{"formula": "Sr6Pt2Au", "sg": "P-31m", "xc": "GGA-PBEsol", "average DOS within approximately ±0.2 eV of the Fermi level [states/eV per atom]": 0.488, "Hill shear modulus [GPa]": 11.88, "isotropic Young's modulus in the Voigt–Reuss–Hill (VRH) scheme [GPa]": 31.30, "elastic constant C11 [GPa]": 43.41, "elastic constant C12 [GPa]": 22.35, "elastic constant C13 [GPa]": 20.97}
{"formula": "Ti2TaRu3", "sg": "Cmmm", "case": "(010) face, d_slab = 6.5 Å", "xc": "r²SCAN", "average nearest-neighbor distance ⟨dNN⟩ [Å]": 2.641, "film thickness (nucleus to nucleus) [Å]": 4.481, "smallest interatomic separation [Å]": 2.591}
{"formula": "Ti2SnS2SeTe3", "sg": "P1", "xc": "SCAN", "average DOS within approximately ±0.4 eV of the Fermi level [states/eV per atom]": 0.415}
{"formula": "As2S2Se", "case": "Zn substituting for As (site 2 of 2) in a sheet, 1 in 8", "xc": "r²SCAN", "cell spin magnetic moment [Bohr magnetons]": 1, "maximum local spin moment [Bohr magnetons]": 0.216}
{"formula": "Ge2SnSi2C3", "sg": "P1", "xc": "GGA-PBEsol", "ΔHf [eV/atom]": 0.42}
{"formula": "Y3Cu", "sg": "P4/mmm", "case": "(110) face, d_slab = 12.2 Å", "xc": "SOGGA", "WF [eV]": 2.92}
{"formula": "SrGd2Al2O7", "sg": "I4/mmm", "case": "neutral vacant O site (Vac_{O}) (site 1 of 3), supercell size: 48 atoms, reference: pure elements", "xc": "SevenNet-l3i5+D3(BJ) (machine-learned potential)", "formation enthalpy [eV]": 6.82}
{"formula": "Pd3AuSn2Sb6", "sg": "R-3", "xc": "optB86b-vdW", "average DOS within approximately ±0.4 eV of the Fermi level [states/eV per atom]": 0.450}
{"formula": "Ti5In", "sg": "P-62m", "case": "(10-10) face, d_slab = 17.5 Å", "xc": "r²SCAN", "WF [eV]": 3.07}
{"formula": "Cd4HgS3Te2", "sg": "Cm", "case": "(010) face, d_slab = 4.3 Å", "xc": "SCAN+rVV10", "remark": "doubtful: it includes the strain energy of another functional's geometry", "surface energy γ [J/m²]": 0.33}
{"formula": "YPSe4", "sg": "P-1", "case": "Cl-on-Se substitution (Cl_{Se}) (site 1 of 4), on 1 of 16 sublattice sites", "xc": "rVV10", "remark": "doubtful", "calculated width of the largest electronic gap close to EF [eV]": 0.337}
{"formula": "Mg3RhCu2In3", "case": "(10-10)-cut slab, approximately 13 Å thick, indexed in the ordered unit cell, with Hg on the outermost In sites", "xc": "vdW-DF3-opt2", "average DOS within approximately ±0.2 eV of the Fermi level [states/eV per atom]": 0.425}
{"formula": "Li6Ac2AsP3", "sg": "Cm", "xc": "r²SCAN+D3(BJ)-ATM", "remark": "doubtful", "electron effective mass m* [mₑ]": 0.34}
{"formula": "Ca3PClIBr", "sg": "Pmmm", "xc": "r²SCAN", "remark": "doubtful: the cell and its end members may not have kept one structure", "ΔH_mix relative to Ca3PClBr2 (P4/mmm) and Ca3PClI2 (P4/mmm) [meV per atom]": 4.165}
{"formula": "La3YO6", "sg": "P-6m2", "case": "neutral vacant La site (Vac_{La}) (site 2 of 3), supercell size: 30 atoms, reference: pure elements", "xc": "HSE", "remark": "doubtful: it includes the strain energy of another functional's geometry", "formation enthalpy [eV]": 11.56}
{"formula": "Y3AgIn5", "sg": "P31m", "case": "neutral In-on-Y antisite, 27-atom cell, from the pure elements", "xc": "HSE", "remark": "doubtful: it includes the strain energy of another functional's geometry", "formation enthalpy [eV]": 2.14}
{"formula": "GaAl2As2Sb", "sg": "Imm2", "xc": "EV93", "remark": "doubtful", "mh* (harmonic average over directions) [mₑ]": 0.216}
{"formula": "KCuTe", "sg": "P63/mmc", "case": "(11-20) surface, 6.6 Å film", "xc": "HSE", "average nearest-neighbor distance ⟨dNN⟩ [Å]": 2.771, "film thickness (nucleus to nucleus) [Å]": 4.801, "smallest interatomic separation [Å]": 2.444}
{"formula": "Ca3RhIn3Ge2", "case": "(10-10)-cut slab, approximately 13 Å thick, indexed in the ordered unit cell, with Sr on the outermost Ca sites", "xc": "GGA-PBEsol", "WF [eV]": 2.79}
{"formula": "Cs2AgAuCl6", "sg": "I4/mmm", "xc": "GGA-PBEsol", "elastic constant C33 [GPa]": 32.46, "elastic constant C44 [GPa]": 6.53, "Voigt-Reuss-Hill Poisson ratio ν_VRH": 0.290, "polycrystalline P-wave velocity [km s⁻¹]": 2.622, "vt (polycrystal) [km s⁻¹]": 1.426, "ΘD (elastic) [K]": 155.2}
{"formula": "Zr2PdAu3", "sg": "P4mm", "case": "neutral B interstitial (B_{i}), supercell size: 24 atoms, reference: pure elements", "xc": "SevenNet-0 (machine-learned potential)", "formation enthalpy [eV]": 0.13}
{"formula": "CdHg3ZnTe5", "sg": "R3m", "case": "Bi-on-Te substitution (Bi_{Te}) (site 4 of 5), on 1 of 20 sublattice sites", "xc": "r²SCAN", "calculated electronic gap between occupied and empty levels [eV]": 0.000}
{"formula": "Sr3PtPd8", "sg": "C2/m", "xc": "vdW-DF2", "average DOS within approximately ±0.4 eV of the Fermi level [states/eV per atom]": 0.627}
{"formula": "Pt3Ni2CuAl6", "sg": "Cmmm", "case": "neutral Al vacancy (next to 6 Al, 4 Ni and 4 Pt), 24-atom cell, from the pure elements", "xc": "HSE", "remark": "doubtful: it includes the strain energy of another functional's geometry", "formation enthalpy [eV]": 2.08}
{"formula": "PdCuBr6", "sg": "C2/m", "xc": "r²SCAN+D3(BJ)", "maximum local spin moment [Bohr magnetons]": 0.483}
{"formula": "ZrNbAlC", "sg": "P-3m1", "xc": "r²SCAN", "V/N [Å3/atom]": 15.9}
{"formula": "BaInP", "sg": "P4/nmm", "case": "(100) face, d_slab = 11.3 Å", "xc": "GGA-PBEsol", "calculated electronic band gap [eV]": 0.00}
{"formula": "Ru5Ir6Co", "sg": "Immm", "case": "(001) face, d_slab = 5.7 Å", "xc": "r²SCAN", "remark": "doubtful", "WF [eV]": 5.12}
{"formula": "CaAg2AlS4", "sg": "I-42m", "case": "neutral vacant Al site (Vac_{Al}), 32-site supercell", "xc": "DFT-LDA", "average DOS within approximately ±0.4 eV of the Fermi level [states/eV per atom]": 0.363}
{"formula": "rhombohedral indium sesquioxide", "xc": "DFT-LDA", "remark": "doubtful: it includes the strain energy of another functional's geometry", "ΔHf [eV/atom]": -1.90, "experiment": "formation enthalpy = -925.92 kJ/mol (α, 298 K)"}
{"formula": "Ta7Cr6", "sg": "R-3m", "xc": "HSEsol", "calculated electronic band gap [eV]": 0.00}
{"formula": "Sr2Bi2O5", "sg": "P21/m", "xc": "DD-RSH-CAM", "calculated width of the largest electronic gap close to EF [eV]": 4.015, "calculated electronic gap between occupied and empty levels [eV]": 4.015}